When cubic Li8S3O (space group #221) is calculated with GGA-PBE, the hole effective mass (harmonic mean over directions) is 0.790 m₀.
We ran r²SCAN on orthorhombic ordered Sn2.25Ge0.75O4 (space group #21) (on the lattice of Sn9Pb3O16) (remark: doubtful) and found that its hole effective mass (harmonic mean over directions) is 1.654 m₀.
When tetragonal CdSrF4 (space group #123) is calculated with GGA-PBEsol, the hole effective mass (harmonic mean over directions) is 2.094 m₀.
When SnF4 (space group I4/mmm) (at 2 GPa) is calculated with r²SCAN+D3(BJ) (remark: doubtful), the hole effective mass (harmonic mean over directions) is 3.003 m₀.
We ran GGA-PBEsol on orthorhombic AlYO3 (space group #74) and found that its hole effective mass (harmonic mean over directions) is 0.967 m₀, its GH is 104.2 GPa, its modulus of elasticity (Hill average) is 266.4 GPa, its ΔE (vs. R-3c phase) is -2.19 meV per atom and its polycrystalline Poisson's ratio ν (Hill average) is 0.278.
When tetragonal HfGeO4 (space group #113) (+2.4% biaxial strain in the (001) plane, other dimensions held) is calculated with revTPSS, the hole effective mass (harmonic mean over directions) is 1.931 m₀, the ΔE vs. the undeformed cell is 16.34 meV per atom and the mean biaxial stress (tension positive) is 9.622 GPa.
We ran LDA on Mn2P2O7 (space group P21/c) (+1.6% biaxial strain in the (001) plane) (remark: not the ground state) and found that its hole effective mass (harmonic mean over directions) is 1.615 m₀, its largest atomic spin magnetic moment is 4.465 μ_B, its ΔE vs. the undeformed cell is 2.496 meV per atom and its mean biaxial stress (tension positive) is 2.451 GPa.
When rhombohedral InScAl6N8 (space group #166) is calculated with GGA-PBE, the hole effective mass (harmonic mean over directions) is 0.701 m₀.
When rhombohedral Y2InScO6 (space group #146) (-1% biaxial strain in the (10-10) plane) is calculated with GGA-PBEsol (remark: doubtful), the hole effective mass (harmonic mean over directions) is 2.671 m₀.
We ran PBE+D3(BJ) on orthorhombic SiSe2 (space group #72) (-3.6% uniaxial strain along [001], other dimensions held) and found that its hole effective mass (harmonic mean over directions) is 1.166 m₀, its ΔE vs. the undeformed cell is 11.40 meV per atom and its uniaxial stress σ (positive in tension) is -3.553 GPa.
We ran LDA on vacancy-ordered double perovskite Cs2TeCl6 (space group #225) (-1% biaxial strain in the (001) plane) (remark: doubtful) and found that its hole effective mass (harmonic mean over directions) is 2.064 m₀.
We ran GGA-PBEsol on monoclinic GeSi2N4 (space group #11) (+0.5% biaxial strain in the (010) plane) and found that its hole effective mass (harmonic mean over directions) is 1.178 m₀.
When cubic Hf2BiKO6 (space group #225) is calculated with r²SCAN (remark: doubtful), the hole effective mass (harmonic mean over directions) is 1.621 m₀.
We ran vdW-DF2 on In2ScAlN4 (space group Cm) and found that its hole effective mass (harmonic mean over directions) is 1.367 m₀.
We ran rev-vdW-DF2 on h-BN (+3% uniaxial strain along [0001], other dimensions held) (remark: doubtful) and found that its hole effective mass (harmonic mean over directions) is 1.035 m₀.
When AgCuCl2 (space group P3m1) (+2.4% biaxial strain in the (0001) plane) is calculated with r²SCAN, the hole effective mass (harmonic mean over directions) is 1.182 m₀.